DFT results

crystal & symmetry & theory & result \\
\hline
Sr2Pd3Si & R-3m & r2SCAN meta-GGA & stiffness coefficient c11 141 GPa; stiffness coefficient c12 53.5 GPa; stiffness coefficient c13 62.2 GPa; stiffness coefficient c33 152 GPa; stiffness coefficient c44 13.3 GPa; stiffness coefficient c14 -2.9 GPa \\
BaH2 & P63/mmc & r2SCAN meta-GGA & rate of change of the band gap with pressure 62.3 meV/GPa; computed derivative of the band gap with respect to ln V -1.96 eV; computed direct band gap deformation potential ∂Eg,dir/∂ln V 0.72 eV; B 31.4 GPa \\
LaTiSbO6 & P-31c & r2SCAN meta-GGA & mean atomic volume 14 Å^3/atom \\
ZrAgZnIn & Pmmm & r2SCAN meta-GGA & CIELAB lightness 71; a* value -1; yellowness (b*) -2; CIELAB chroma C* 3 \\
C13H16O3 & P21 & HSE06 hybrid DFT & computed minimum direct band gap 5.50 eV; computed Eg^SOC 5.50 eV \\
Pt2CuIn4 & R-3m & r2SCAN meta-GGA & electric field gradient Vzz at Cu -7.21 ×10²¹ V/m²; quadrupole asymmetry parameter for copper 0.00; absolute value of the nuclear quadrupole coupling constant of copper 38.4 MHz; highest zero-field quadrupole resonance frequency of the Cu nuclei 19.2 MHz \\
Hf6Pt7Al16 & Fm-3m & r2SCAN meta-GGA & plasma frequency 2.81 eV; r.m.s. Fermi speed 4.20 ×10⁵ m/s; λ × ρ0 30.8 ×10⁻¹⁶ Ω m² \\
LaMgNi8B2 & P6/mmm & r2SCAN meta-GGA & avg. Bader charge (La) 1.41 e; avg. Bader charge (Mg) 1.62 e; avg. Bader charge (Ni) -0.31 e; avg. Bader charge (B) -0.27 e \\
Ca2NiPt4Ga3 & P-4m2 & r2SCAN meta-GGA & worst-axis resistivity scaling figure of merit ρ0 × λ 23.8 ×10⁻¹⁶ Ω m²; charge-current spin polarization Pj 12 % \\
K4NpTa3O12 & Im-3m & r2SCAN shifted to the HSE06 gap & lowest photon energy with direct absorption coefficient α_dir ≥ 10 μm⁻¹ 4.63 eV; absorption coefficient at 589 nm from direct transitions 0.00 per μm; ideal solar cell efficiency for a 0.5 μm thick absorber with direct absorption only 4.2 % \\
TiRhIrIn & I-4m2 & r2SCAN meta-GGA & ε″ (interband, 0.5 eV) 5.3; ε″ (interband, 0.75 eV) 12; ε″ (interband, 1 eV) 16; ε″ (interband, 1.25 eV) 15; ε″ (interband, 1.5 eV) 18; ε″ (interband, 2 eV) 28 \\
MgIrGa4 & C2/m & r2SCAN meta-GGA & 5d-projected local density of states at the Fermi level per eV per iridium atom 0.21; 4s-projected local density of states at the Fermi level per eV per gallium atom 0.070; 4p-projected local density of states at the Fermi level per eV per gallium atom 0.20 \\
ScHf3Mo8 & R3m & r2SCAN meta-GGA & 3d-projected local density of states at the Fermi level per eV per scandium atom 0.44; 5d-projected local density of states at the Fermi level per eV per hafnium atom 0.48; 4d-projected local density of states at the Fermi level per eV per molybdenum atom 0.46 \\
C24H34N4NiS4 & P-1 & r2SCAN+rVV10 shifted to the HSE06 gap & long-wavelength refractive index 1.75; high-frequency dielectric constant ε∞ 3.08; real part of the complex refractive index at 589 nm 1.79; long-wavelength refractive-index anisotropy 0.178; double refraction for 589 nm light 0.207; Abbe number (νd) 26 \\
LiAl(CN2)2 & Pbcn & r2SCAN meta-GGA & effective hole mass parallel to b 1.8 m_0; hole effective mass along the a axis 2.7 m_0; hole effective mass along [001] 3.4 m_0 \\
C9H25NOPbSi2 & P-1 & HSE06 hybrid DFT & computed band-gap energy 4.4 eV \\
CsCuHgS2 & P2/c & r2SCAN+rVV10 & mean Bader basin volume V_Bader of Cs 36.2 Å^3; mean Bader basin volume V_Bader of Cu 17.2 Å^3; mean Bader basin volume V_Bader of Hg 22.4 Å^3; mean Bader basin volume V_Bader of S 28.3 Å^3 \\
Pt9Zn2In & P4/mmm & r2SCAN meta-GGA & reflectance (λ = 450 nm) 61 %; reflectance (λ = 550 nm) 71 %; reflectance (λ = 633 nm) 61 %; reflectance (λ = 650 nm) 59 % \\
Rh6B3As & P2_1/m & r2SCAN meta-GGA & DOS(EF) 0.45 per eV per atom \\
K3YSb2Te6 & C2/m & r2SCAN+rVV10 shifted to the HSE06 gap & computed offset of the absorption onset above the band gap 0.18 eV; lowest photon energy with direct absorption coefficient α_dir ≥ 10 μm⁻¹ 2.11 eV; ideal solar cell efficiency for a 0.5 μm thick absorber with direct absorption only 19.1 % \\
Ag2Cr2SiS6 & C2/m & r2SCAN meta-GGA & bulk modulus B0 46 GPa \\
SrRhZnIn & R3m & r2SCAN meta-GGA & unscreened Drude plasma frequency ħω_p 3.81 eV; smallest principal value of unscreened ħω_p 1.70 eV; lowest plasmon excitation energy 11.21 eV; localised surface plasmon Q factor (−ε1/ε2) for 633 nm light 0.62; solar absorptivity of the opaque material 36 %; T_lum (film thickness 10 nm) 34 % \\
MnV3Se6 & R3 & r2SCAN meta-GGA & worst-axis resistivity scaling figure of merit ρ0 × λ 870 ×10⁻¹⁶ Ω m²; charge-current spin polarization Pj 98 % \\
YbPS4 & I4_1/acd & r2SCAN meta-GGA & in-plane (ab) hole effective mass 4.2 m_0; hole effective mass along [001] 11 m_0 \\